DFT results

r²SCAN predicts that CdAg7 [Fm-3m, cubic] has a total magnetic moment per atom of 0.00 μB/atom.